| Crystal | Symmetry | System | Method | Remark | Calculated band-gap energy [eV] | experiment |
|---|---|---|---|---|---|---|
| ScGaAlN$_3$ | I4mm | under uniaxial strain of +0.8% in the [001] direction | HSE06 | - | 2.0 | - |
| AuAgBr6 | R-3 | - | PBEsol | doubtful: the gap is so narrow that the bands may be crossed or inverted | 0.1 | - |
| CuGe$_2$Te$_3$ | Imm2 | - | r2SCAN | - | 0.0 | - |
| TiMoPtNi | Pmmm | - | HSE06 | - | 0.0 | - |
| HfNi3 | Pm-3m | - | revTPSS | - | 0.0 | - |
| Zr$_2$AgAl | P4/mmm | - | MS-B86bl | - | 0.0 | - |
| Pt$_4$GaSi | P4/mmm | - | MS-PBEl | - | 0.0 | - |
| MgSiO$_3$ post-perovskite | Cmcm | - | LDA (VWN) | - | 5.2 | MgSiO3 (enstatite, Pbca): band gap 8.8 eV (300 K, normal-incidence specular reflectance) |
| ordered Mg$_{0.75}$Cd$_{0.25}$O | Pmmm | under uniaxial strain of +1.5% in the [100] direction, other dimensions fixed | PBEsol+D3 | - | 1.8 | - |
| ordered Rb$_{0.5}$K$_{0.5}$AgSe | P4mm | - | TM | - | 0.6 | - |
| AgAu2In | P4/mmm | - | HSE06 | - | 0.0 | - |
| chalcopyrite CuGaTe$_2$ | - | - | HSE06 | - | 1.3 | band gap 1.24 eV (300 K, p-type) |